Computed values

freestanding ZrO$_{2}$ membrane with (112) faces and 8 cation layers, derived from the tetragonal P42/nmc polymorph, orientation given for a 3.6 × 3.6 × 5.2 Å bulk cell, each surface carrying 5 adsorbed H$_{2}$O per 37 Å² | r²SCAN on r²SCAN+rVV10 geometries (remark: the same calculation in r2SCAN+rVV10 missed its lab check; it may have no barrier to the lower form; only metastable) | γ$_{surf}$ (mean of both faces, relative to the crystal and free H2O at 0 K) -0.78 J m⁻² | total-energy change on adsorption per H$_{2}$O added to the pristine slab (negative if stabilizing) -1.151 eV